| Compound | Space group | Case | Method | Remark | Electron affinity [eV] |
|---|---|---|---|---|---|
| monoclinic In3GaTe2Se2 | C2 | (100) facet, 8.1 Å film | PBEsol | doubtful: the cells may differ in a second way, such as a distortion that only some of them made, so their differences needn't come from the stated change | 4.50 |